Crystal, Case, Functional, Remark, Total energy of the corresponding bulk phase relative to the bulk m-phase (P21/c) [meV per cation]
vacuum-separated HfO2 (101) slab containing 8 cation planes and constructed from the non-centrosymmetric orthorhombic structure (space group Pca2_1), "polar axis [001], HF-covered surfaces (1 HF/36 Å² each)", r2SCAN+rVV10, not checked against measurements, 44.8